Calculations on CsRbKCrF6 (#216) with hybrid DFT (HSE06) yield a net magnetization of 0.30 μ_B/atom.